{"formula": "ottemannite (Sn2S3)", "xc": "DFT-PBE", "ρ [g cm⁻³]": 4.33, "formation energy ΔE_cp relative to the most competing phases [meV/atom]": 4, "cohesive energy per atom [eV atom⁻¹]": 3.51, "experiment": "density = 4.87 g/cm³ (ottemannite, synthetic)"}